Computed values

r²SCAN gives an O atom (bonded to 1 In, 1 Ga and 2 Zn; 2.25 Å from the defect) at interstitial H (charge -1; as H on metal; nearest metals Zn at 1.6 Å, Ga at 2.0 Å, Zn at 2.2 Å, Zn at 2.8 Å and Ga at 2.9 Å) in amorphous phase of InGaZnO4 (3 K/ps quench) (remark: such values missed their lab check; a learned potential made the glass; usually not the lowest form at this charge; the sign means little, as η is near 1) a NQCC C_Q for ¹⁷O of -1.47 MHz and an EFG asymmetry parameter η of 0.93.